Q: What does PBE give for tetragonal TiWAl6 (space group No. 123)?
A: The elastic constant C33 is 261.7 GPa, the elastic constant C44 is 101.4 GPa, the Poisson's ratio (Hill average) is 0.203, the longitudinal speed of sound in a polycrystal is 6.839 km/s, the transverse speed of sound in a polycrystal is 4.176 km/s and the elastic Debye temperature is 550.7 K.

Q: What does PBEsol give for trigonal MgCu3S2Se2 (space group No. 156)?
A: The elastic constant C33 is 124.2 GPa, the elastic constant C44 is 11.21 GPa, the Poisson's ratio (Hill average) is 0.408, the longitudinal speed of sound in a polycrystal is 4.545 km/s, the transverse speed of sound in a polycrystal is 1.794 km/s and the elastic Debye temperature is 224.7 K.

Task: estimate the PBE+D3(BJ) result for wurtzite aluminum monophosphide (space group No. 186).
Answer: elastic constant C33 178.4 GPa, elastic constant C44 38.44 GPa, Poisson's ratio (Hill average) 0.271, Vickers hardness (empirical estimate) 7.114 GPa, longitudinal speed of sound in a polycrystal 7.949 km/s and transverse speed of sound in a polycrystal 4.456 km/s
As measured, AlP (zincblende, F-43m) has a Vickers hardness of 9.4 GPa.

Q: What does LDA give for Ge3Si3N8 (space group R3)?
A: The elastic constant C33 is 492.4 GPa, the elastic constant C44 is 115.0 GPa, the Poisson's ratio (Hill average) is 0.264, the Vickers hardness (empirical estimate) is 19.95 GPa, the longitudinal speed of sound in a polycrystal is 9.213 km/s and the transverse speed of sound in a polycrystal is 5.220 km/s.

Q: What does LDA give for GaAl2P3 (space group I-4m2)?
A: The elastic constant C33 is 135.6 GPa and the elastic constant C44 is 65.69 GPa.

Task: estimate the LDA result for AlBNP (space group P-6m2).
Answer: elastic constant C33 33.16 GPa and elastic constant C44 10.20 GPa

Task: estimate the PBEsol result for tetragonal ordered Sn0.125Si0.875 (space group No. 121).
Answer: elastic constant C33 138.1 GPa, elastic constant C44 65.57 GPa, Poisson's ratio (Hill average) 0.236, Vickers hardness (empirical estimate) 8.190 GPa, longitudinal speed of sound in a polycrystal 7.186 km/s and transverse speed of sound in a polycrystal 4.225 km/s

Task: estimate the r2SCAN result for Cd6SSe5 (space group R3).
Answer: elastic constant C33 83.17 GPa, elastic constant C44 13.16 GPa, Poisson's ratio (Hill average) 0.368, longitudinal speed of sound in a polycrystal 3.676 km/s, transverse speed of sound in a polycrystal 1.677 km/s and elastic Debye temperature 184.8 K